Within GGA-PBEsol, La2Cu2AlInGa4 (Pmm2, No. 25) is found to have a Debye temperature from elastic constants of 326.8 K.
Al2Te3 (I41md) was studied in GGA-PBEsol, where its Debye temperature from elastic constants equals 159.9 K.
Hf6MoCu intermetallic (Pmmm, No. 47) was studied in GGA-PBEsol, where its Debye temperature from elastic constants equals 251.6 K.
ruthenium nickel silicide (RuNi5Si6) (Pmm2, No. 25) was studied in GGA-PBEsol, where its Debye temperature from elastic constants equals 546.4 K.
Pb4Sn2S3Se3 (Cm, No. 8) was studied in GGA-PBEsol, where its Debye temperature from elastic constants equals 217.5 K.
Within GGA-PBEsol, Pt4In3Sn (Fmmm) (on the lattice of Pt4In3Ga) is found to have a Debye temperature from elastic constants of 174.9 K.
ScTi2As (Cmcm) (on the lattice of ScZr2As) was studied in r²SCAN, where its Debye temperature from elastic constants equals 377.7 K.
Within GGA-PBEsol, gallium vanadium sulfide (GaVS4) (Pnc2, No. 30) is found to have a Debye temperature from elastic constants of 407.7 K.